Computed values

Within r²SCAN+rVV10, Nd₃AlSe₆ in Cmc2₁ is found to have a density of 5.58 g/cm³ and an energy above competing phases of 18 meV/atom.

Within r2SCAN, the epsilon-Cu₁₅Si₄ (211) surface is found to have a surface energy of 1.59 J/m2.